Calculated properties

Formula	Symmetry	Case	Theory	Remark	Result	measured
Ge3C	Imm2	-	r²SCAN+rVV10	-	lattice constant a 3.568 Å; lattice constant b 12.01 Å; lattice constant c 6.295 Å; density 5.659 g/cm³; mean distance to the nearest neighbour 2.019 Å	-
Mo3WS2Se6	P3m1	-	HSE06+D3(BJ)	-	calculated smallest direct gap 1.391 eV; median energy of the optical transitions 4.460 eV	-
chalcopyrite InAgSe2	-	-	DFT-PBEsol	-	energy of formation -0.37 eV/atom	formation enthalpy = -241.8 kJ/mol, or -0.6265 eV/atom
GaRu2Sc3	P4/mmm	-1% equibiaxial strain in (001)	DFT-PBEsol	-	density of states within about 0.2 eV of the Fermi level 0.484 states/eV per atom; energy relative to the unstrained cell 2.102 meV/atom; mean in-plane stress, positive in tension -2.232 GPa	-
Al4InP4Sb	R3m	-	DFT-HSE06	-	lattice constant a 4.023 Å; lattice constant c 49.36 Å; density 3.373 g/cm³; mean distance to the nearest neighbour 2.399 Å; shortest distance from Sb to its first shell of neighbours 2.562 Å; longest distance from Sb to its first shell of neighbours 2.796 Å	-
InCd2SrGe	I4mm	-	DFT-r2SCAN	-	density of states within about 0.2 eV of the Fermi level 0.217 states/eV per atom	-
ordered GeSe0.25Te0.75	Cm	shear strain of +1.8% between the [010] and [001] directions	DFT-r2SCAN	-	energy relative to the unstrained cell 1.256 meV/atom; shear stress 0.874 GPa	-
TaOI3	C2/m	-	r²SCAN+D3(BJ)	-	calculated band gap 1.24 eV	-
C7H7ClO4	P-1	at 1 GPa	HSE06+D3(BJ)	doubtful: the cell isn't fully relaxed	mean electron mass 5.25 m_e	-
In2AlSe3	P1	uniaxially strained by +3.6% along [010], zero transverse strain	GW (G0W0@r²SCAN)	-	calculated smallest direct gap 1.813 eV	-
Al2Au3PdZr2	P3m1	-	MACE-MPA-0 (machine-learned potential)	-	lowest optical phonon at the zone centre (negative if imaginary) 54.94 cm⁻¹	-
Sn3Cu3Pd4Ni2	P3m1	P = 2 GPa	SCAN	-	calculated band gap 0.00 eV	-
GaTi6N	R-3	-	DFT-PBEsol	-	density of states within about 0.2 eV of the Fermi level 1.011 states/eV per atom	-
RuCu7	Fm-3m	-	BEEF-vdW	doubtful: it includes the strain energy of another functional's geometry	energy of formation 0.17 eV/atom	-
Cu4NiRh5	P3m1	using the Co5NiCu4 cell parameters	DFT-HSE06	-	calculated band gap 0.00 eV	-
Zr2Pt2GaBi	I-42d	+1% biaxial strain in the (110) plane	DFT-r2SCAN	-	mean electron mass 0.83 m_e	-
ZrSiC2	P63mc	-	GW (G0W0@PBEsol)	-	calculated band gap 1.14 eV	-
Rh2UGe2	I4/mmm	-	DFT-PBEsol	-	volume 16.8 Å³/atom	-
C2HgN2Se2	P21/c	-	r²SCAN+D3(BJ)	-	volume 21.2 Å³/atom	-
MoTiW2Te8	P3m1	-	LAK	-	calculated band gap 0.00 eV	-
CrBaS2	P4/nmm	-	PBEsol+DMFT	-	largest lasting moment of a d shell in the paramagnet 3.736 μB; largest instantaneous moment of a d shell 3.886 μB	-
Ga3In3PAs5	R3	uniaxially strained by -0.5% along [0001]	DFT-r2SCAN	-	calculated band gap 0.17 eV	-
Zn2Sc2O5	P-3m1	-	rev-vdW-DF2	-	energy of formation -2.63 eV/atom	-
MnAg3Sc3Se8	R-3m	-	DFT-PBEsol	-	density of states within about 0.4 eV of the Fermi level 0.215 states/eV per atom; spin polarisation near the Fermi level 12.66 %; largest spin moment on one atom 3.058 μB	-
C34H22S4	C2/m	P = 0.5 GPa	SCC-DFTB+LJ (tight binding)	doubtful	mean electron mass 5.89 m_e	-
Co6VTa	Pmm2	-	MACE-MPA-0 (machine-learned potential)	-	lowest optical phonon at the zone centre (negative if imaginary) 94.44 cm⁻¹	-
W4GeC2As	P-6m2	-	DFT-HSE06	-	energy of formation 0.21 eV/atom	-
AlZr3Se	Cmcm	using the Zr3AlS cell parameters	OFR2	-	density of states within about 0.2 eV of the Fermi level 0.758 states/eV per atom	-
In2Pd2Au	I4mm	using the AuCu2In2 cell parameters	DFT-PBEsol	-	density of states within about 0.2 eV of the Fermi level 0.419 states/eV per atom	-
MoTiSiC3	P3m1	-	mBEEF	doubtful: it includes the strain energy of another functional's geometry	energy of formation 0.05 eV/atom	-
TiPt2Al5	P2/m	-	EAM (force field)	-	bulk modulus 141 GPa	-
W2Cr3	C2/m	-	PET-OMat-S (machine-learned potential)	without LO-TO splitting	top optical phonon 300 cm-1	-